1. melt-quenched amorphous InGaZnO₄ (quench rate 270 K/ps), Zn atom (bonded to 4 O; 2.85 Å from the defect) at an O vacancy holding one H (charge +1; as H on metal; the missing O was bonded to 2 In and 1 Ga; nearest metals Ga at 1.9 Å, In at 2.3 Å, In at 2.6 Å, Zn at 2.8 Å and In at 3.1 Å): LAK on r²SCAN geometries (remark: such values missed their lab check; a learned potential made the glass) QCC C_Q for Zn-67 24.5 MHz